Sc<sub>2</sub>FeRh<sub>4</sub>AlB<sub>2</sub> (Pmc2<sub>1</sub>); r2SCAN; density: 7.82 g/cc; decomposition energy (negative if stable): 82 meV per atom; atomisation energy per atom: 5.88 eV atom⁻¹; N(E<sub>F</sub>): 0.30 per eV per atom
Zr6AlGe (P-6m2); r2SCAN; density: 6.44 g/cc; decomposition energy (negative if stable): 112 meV per atom; atomisation energy per atom: 5.55 eV atom⁻¹; N(E<sub>F</sub>): 0.75 per eV per atom
Mn2PtO6 (P-31m); r²SCAN+U+rVV10; density: 6.81 g/cc; decomposition energy (negative if stable): 96 meV per atom
Ru2Cu4Si (I4/mmm); r2SCAN; density: 9.54 g/cc; decomposition energy (negative if stable): 70 meV per atom; atomisation energy per atom: 4.81 eV atom⁻¹; N(E<sub>F</sub>): 0.38 per eV per atom
AlGe3N5 (P21); r2SCAN; density: 4.77 g/cc; decomposition energy (negative if stable): 45 meV per atom; atomisation energy per atom: 4.80 eV atom⁻¹
Ba<sub>2</sub>YNbO<sub>6</sub> (Fm-3m); r2SCAN; density: 6.06 g/cc; decomposition energy (negative if stable): -68 meV per atom; atomisation energy per atom: 6.56 eV atom⁻¹ [experiment: density = 6.11 g/cm³]
Zn<sub>2</sub>Sc<sub>2</sub>O<sub>5</sub> (Pnma); r2SCAN; density: 4.59 g/cc; decomposition energy (negative if stable): 63 meV per atom; atomisation energy per atom: 5.61 eV atom⁻¹
orthorhombic Fe3ErN4 (Amm2); r2SCAN; density: 6.79 g/cc; decomposition energy (negative if stable): 82 meV per atom; N(E<sub>F</sub>): 0.06 per eV per atom